crystal  system  method  remark  energy of the transition state less that on the clean surface, both relative to the gas [eV]
HCOOH* → CHOH* + O* on Mo(110) already carrying 1.7 × 10¹⁴ C6H6/cm²  1.75 nm² cell  r²SCAN+rVV10//rev-vdW-DF2  the same calculation in rev-vdW-DF2 missed its lab check on clean surfaces' barriers; the barrier may be too high, as the path starts above the reactants' lowest state; the clean surface's cell may differ in width  0.09